First-principles data

formula & space group & system & functional & remark & work function [eV] \\
\hline
InNiGe & F-43m & (110) surface, 6.3 Å film & DFT-PBEsol & - & 4.51 \\
LaBr2 & R3m & sheet, 1 layer & rev-vdW-DF2 & - & 4.24 \\
rhombohedral Pt2AuCu & R-3m & (11-20) surface plane, 12.4 Å film & HISS & - & 5.03 \\
monoclinic RuBiSb & P21/c & (100) surface plane, 11.4 Å film & HLE16 & - & 4.83 \\
IrB3 & P-6m2 & (11-20) surface, 5.8 Å film & DFT-HSE06 & doubtful & 5.73 \\
MnAl & I41/amd & (101) surface, 13.2 Å film & AM05 & - & 3.46 \\
YMnSiN & - & (100) thin film, about 7 Å thick (on the ordered crystal's own axes), with Ni for the outermost Mn & DFT-HSE06 & doubtful & 3.38 \\
La2HfZrPt2 & Ibam & (001) surface, 7.0 Å film & DFT-PBEsol & - & 3.17 \\
Co2Pt2NiAl & - & (010) film, about 7 Å thick (on the ordered crystal's own axes) & DFT (LDA) & - & 5.06 \\
tetragonal WPt4Cu3 & I4/mmm & (100) surface plane, 5.8 Å film & BEEF-vdW & - & 5.33 \\
hexagonal Y2Zn6Ge3 & P-62m & (10-10) surface plane, 12.9 Å film & DFT-r2SCAN & - & 3.82 \\
Mn2Fe3Pt2Ni3 & P4mm & (110) surface, 7.3 Å film & r²SCAN+rVV10 & not the ground state & 4.68 \\
monoclinic Ag6ZnGa5 & C2/m & (010) surface plane, 13.1 Å film & GAM & - & 4.06 \\
trigonal Mg2Pd4In3 & P-3m1 & (11-20) surface plane, 6.8 Å film & DFT-r2SCAN & - & 4.24 \\
Hf4AlC2Se & P-6m2 & (11-20) surface, 6.6 Å film & r²SCAN+SOC & - & 3.48 \\
V3Mo2 & R-3m & (11-20) surface, 6.3 Å film & MS-B86bl & - & 4.62 \\